We ran r2SCAN+rVV10 on Cl substituting for Si at the coincidence interface of C54 TiSi2(001) with two sheets of graphene (one solute atom per 0.59 nm², matched at 1:4 surface cells, rotated by 0.1°, graphene strained by -2.8% and -3.4%, with a the shortest axis and c the longest) (remark: not checked against measurements; an idealized interface, with no sites tried inside the graphene) and found that its free-surface segregation energy from a substitutional site in bulk TiSi2 (negative if bound), solute on the TiSi2 fracture surface is -3.59 eV.

When Cl substituting for Si at the coincidence interface of C54 TiSi2(001) with Ti-terminated TiN(111) (one solute in every 1.38 nm², 7:19 surface cells coincident, 4.2° twist, TiN lattice strained by -3.1% and -3.6%, axes ordered from a (shortest) to c (longest)) is calculated with r²SCAN (remark: not checked against measurements; an idealized interface, with no sites tried inside the TiN; may not be fully relaxed; the host has moments that may be an artifact; the interface was relaxed in a higher electronic state; the fracture surfaces are metastable; the conductor would break within itself first), the surface segregation energy from a substitutional site in bulk TiSi2 to the TiN fracture surface (negative if favorable) is -4.36 eV.

We ran r²SCAN on S substituting for Si at the coincidence interface of C54 TiSi2(001) with bcc Ta(110) (one solute atom per 1.18 nm², matched at 6:15 surface cells, rotated by 10.7°, Ta strained by 1.6% and 0.2%, with a the shortest axis and c the longest) (remark: not checked against measurements; an idealized interface, with no sites tried inside the Ta; the conductor would break within itself first) and found that its free-surface segregation energy from a substitutional site in bulk TiSi2 (negative if bound) (solute on the Ta fracture surface) is -2.53 eV.

We ran r²SCAN on Si incorporated on the Ti sublattice where C54-type TiSi2(001) coherently joins O-terminated low-quartz SiO2(0001) (1 antisite per 0.59 nm², 1:1 surface-cell coincidence, twist 0.1°, SiO2 strain -2.9% and -3.4%, axes set so that a < b < c) (remark: not checked against measurements; an idealized interface, with no sites tried inside the SiO2; the host has moments that may be an artifact; the conductor would break within itself first; the fracture surfaces are metastable; the bare oxygen-rich face may have a lower form) and found that its surface segregation energy E_seg^surf relative to the antisite in bulk TiSi2, antisite on the TiSi2 fracture surface (negative if bound) is -4.98 eV.

We ran r²SCAN on Si substituting for Ti at the coincidence interface of C54 TiSi2(001) with Ta-terminated WC-type TaN(0001) (1 antisite per 1.38 nm², 7:19 surface-cell coincidence, twist 4.2°, TaN strain -1.2% and -1.8%, axes set so that a < b < c) (remark: not checked against measurements; an idealized interface, with no sites tried inside the TaN; the host has moments that may be an artifact; the conductor would break within itself first) and found that its free-surface segregation energy from a substitutional site in bulk TiSi2 (negative if bound) (antisite atom on the TaN fracture surface) is -4.17 eV.

When Cl substituting for Ti at the coincidence interface of C54 TiSi2(001) with Ru(0001) (one solute atom per 0.79 nm², matched at 1:3 surface cells, rotated by 29.9°, Ru strained by 2% and 1.4%, with a the shortest axis and c the longest) is calculated with r²SCAN (remark: not checked against measurements; an idealized interface, with no sites tried inside the Ru; the conductor would break within itself first), the free-surface segregation energy from a substitutional site in bulk TiSi2 (negative if bound), solute on the TiSi2 fracture surface is -6.83 eV.

When Cl substituting for Ti at the coincidence interface of C54 TiSi2(001) with Si-terminated 3C-SiC(111) (one solute atom per 0.59 nm², matched at 3:7 surface cells, rotated by 10.7°, SiC strained by 1.6% and 1%, with a the shortest axis and c the longest) is calculated with r²SCAN (remark: not checked against measurements; an idealized interface, with no sites tried inside the SiC; the two sides sheared, so it depends on the coverage; includes a transfer of charge that parted faces wouldn't have), the surface segregation energy from a substitutional site in bulk TiSi2 to the SiC fracture surface (negative if favorable) is -7.25 eV.